We ran HSEsol on rutile titanium dioxide (No. 136) and found that its calculated bandgap energy is 3.3 eV. Experimentally, it has a band gap of 3.0 eV (rutile).

We ran DFT-PBE on ordered GaP0.75As0.25 (No. 38) and found that its calculated bandgap energy is 1.4 eV. Measurements on GaP0.75As0.25 (alloy, F-43m) find a band gap of 2.12 eV (300 K, indirect, single-crystal epitaxial film, optical measurement).

We ran DFT-PBEsol on an ultrathin sheet of SnPtSe4 and found that its calculated bandgap energy is 0.8 eV.

When the (001) face of γ-lithium aluminum oxide (11.0 Å film) is calculated with DFT-PBE, the calculated bandgap energy is 3.9 eV.